Within PBEsol, from the optical spectrum, CTiZr [Imma] (wavelength: 633, thickness: 10) is found to have a plasma energy of the free electrons of 2.28 eV. ordered Mg$_{0.8}$Zn$_{0.2}$Te [R3m] was studied in r2SCAN+rVV10, where its density equals 4.11 g/cm³, its energy above competing phases equals 13 meV/atom and its cohesive energy equals 3.06 eV/atom. Within r2SCAN+DMFT at 600 K with no U on the anions, N$_4$Ti$_5$ [I4/m] (double counting: following, bands: r2scan, kelvin: 600, wavelength: 5000) is found to have a paramagnet's gap in DMFT's optics of 0.0 eV, a reflectance at 5000 nm by DMFT of 89 %, an absorption coefficient at 5000 nm by DMFT of 33.9 per μm, a weight of the conductivity under 0.5 eV by DMFT, as a share of the bands' of 97 %, a solar absorptance of a flat surface by DMFT of 35.6 % and a daylight transmittance of a metal's 10 nm film by DMFT of 30 %. In$_4$Sb$_2$Se$_9$ [P-3c1] was studied in derived from AMSET without the carriers' screening of phonons (r2SCAN's bands fitted to HSE06's, with spin-orbit coupling), and from the phonons' Boltzmann equation (r2SCAN), where its peak figure of merit with electrons at 300 K for the calculated lattice equals 0.108. Within r²SCAN, Ti2IrGa3 [P63/mmc] is found to have a largest atomic moment of 0.49 μB, a magnetisation of 0.00 T, a size of the spin polarisation at Fermi level of 0.00 % and a lead of parallel spins over the best other order of -32 meV per magnetic atom. Sc3Te3Se [I4132] was studied in r²SCAN, where its shear modulus equals 35 GPa and its Young's modulus equals 84 GPa. MgNaSb [P4/nmm] was studied in HSE, where its computed band gap equals 1.60 eV. Within r²SCAN, the Ge$_2$MnPd$_3$(1 1 1) surface [Pmc2$_1$] is found to have a surface energy of 1.23 J/m². Cu3Ga3SnSe8 [P-4] (temperature: 300, mass of: Sn, mass: 28.1) was studied in Boltzmann equation in r2SCAN, with Sn's mass set to 28.1, where its share of the lattice thermal conductivity that is tunnelling between modes at 300 K by the Boltzmann equation in r2SCAN, with one element's mass changed equals 2.04 %, its share of the heat-carrying phonons' scattering that is by four-phonon collisions at 300 K by the Boltzmann equation in r2SCAN, with one element's mass changed equals 9.8 %, its free path beyond which half of the heat is carried at 300 K by the Boltzmann equation in r2SCAN, with one element's mass changed equals 158.1 nm, its lattice thermal conductivity along a at 300 K by the Boltzmann equation in r2SCAN, with one element's mass changed equals 5.42 W/(m K), its lattice thermal conductivity along b at 300 K by the Boltzmann equation in r2SCAN, with one element's mass changed equals 5.42 W/(m K) and its lattice thermal conductivity along c at 300 K by the Boltzmann equation in r2SCAN, with one element's mass changed equals 4.83 W/(m K). Within r²SCAN, As$_2$La$_3$S [Immm] is found to have a phonon-limited resistivity at 300 K along the best direction in r2SCAN, with any correction for spin-orbit coupling of 21.28 μΩ cm. Mo2C [P-31m] was studied in r²SCAN, where its ratio of the second-greatest to the greatest of the three principal plasma energies equals 1, its share of sunlight that a flat surface absorbs equals 38 %, its transmittance of daylight through a film 10 nm thick equals 18 %, its plasmonic quality −ε1/ε2 at 633 nm equals 0.00, its reflectance at 633 nm equals 57 % and its contrast of the reflectance between polarisations at 633 nm equals 4 points. ordered InTe$_{0.5}$Se$_{0.5}$ [P-6m2] was studied in AMSET without the carriers' screening of phonons (r2SCAN's bands fitted to HSE06's, with spin-orbit coupling), where its mobility of holes at 600 K by AMSET equals 58 cm²/(V s), its peak power factor with holes at 600 K by AMSET equals 6.8 μW/(cm K²), its Seebeck coefficient with 10¹⁹ holes per cm³ at 600 K by AMSET equals 279 μV/K, its peak figure of merit with holes at 600 K for an assumed lattice equals 0.34, its mobility of holes at 600 K by AMSET along the second-best axis equals 18 cm²/(V s) and its rate at which polar phonons scatter holes in the pure crystal at 600 K equals 85.4 per ps. CuZn2GaS4 [I-42m] was studied in Boltzmann equation in the hybrid HSE06, where its share of the lattice thermal conductivity that is tunnelling between modes at 300 K by the Boltzmann equation in HSE06 equals 1.34 %, its ratio of the best direction's lattice thermal conductivity to the worst's at 300 K by the Boltzmann equation in HSE06 equals 1.08, its lattice thermal conductivity in its worst direction at 300 K by the Boltzmann equation in HSE06 equals 14.37 W/(m K), its mean width of the phonons, as a share of their frequency, at 300 K by the Boltzmann equation in HSE06 equals 2.61 %, its mean lattice thermal conductivity at 300 K by the Boltzmann equation in HSE06 equals 14.75 W/(m K) and its mean lattice thermal conductivity in HSE06 at 300 K in grains of 20 nm equals 2.28 W/(m K). Within DD-RSH-CAM with spin-orbit coupling, O$_{12}$Ti$_3$Y$_4$ [P-1] is found to have a computed excess of the least direct gap over the band gap by DD-RSH-CAM of 0.10 eV. Within r2SCAN+rVV10, the (01-13) surface of Cd3Te2S [P3m1] is found to have a surface energy of 0.42 J/m². NiO$_6$TeTi [P-31c] was studied in r2SCAN+U, where its largest atomic moment equals 1.76 μB, its magnetisation equals 0.00 T and its lead of parallel spins over the best other order equals -4 meV per magnetic atom. Within HSE, Ge1 K1 S4 Tb1 [P21] (remark: 4f levels left out) is found to have a computed band gap of 3.49 eV. Within r²SCAN, the orthorhombic Ag$_3$Sn(0 2 1) surface is found to have a surface energy of 0.70 J/m². La$_3$Si$_3$Zn [Imm2] was studied in r²SCAN, where its density equals 5.48 g/cm³, its energy above competing phases equals 17 meV/atom, its cohesive energy equals 4.65 eV/atom and its states at Fermi level equals 0.43 per eV per atom. Within r²SCAN, AsGeIr [Pmn2$_1$] is found to have a density of 11.03 g/cm³, an energy above competing phases of 6 meV/atom and a cohesive energy of 5.03 eV/atom. ordered Mg$_{0.75}$Hg$_{0.25}$O [Pmn2$_1$] was studied in HSE, where its computed least direct gap equals 2.72 eV, its density equals 5.37 g/cm³ and its energy above competing phases equals 109 meV/atom. Within r2SCAN+U, O$_4$VZn$_2$ [Imma] is found to have a shear modulus of 63 GPa and a Young's modulus of 168 GPa. Within r²SCAN, GeInPd$_4$ [Pnma] is found to have a bulk modulus of 128 GPa. Na$_4$NiO$_4$ [P-1] was studied in r2SCAN+U, where its net magnetic moment equals 0.00 μB per atom.